PBEsol on rescaled r2SCAN geometries predicts that S trapped at a vacancy of W in WN (Pm-3m) (remark: not checked against measurements; the lowest interstitial has a host atom off its site, which may take a high barrier to reach; in the undisturbed crystal it would dissolve less, bind to vacancies more strongly and perhaps move faster) has a common logarithm of the vacancy content per matrix atom that puts half of the S in S–vacancy complexes at 100 °C of -50.3, a common logarithm of the vacancy content per matrix atom that puts half of the S in S–vacancy complexes at 400 °C of -28.1 and a common logarithm of the vacancy content per matrix atom that puts half of the S in S–vacancy complexes at 800 °C of -17.9.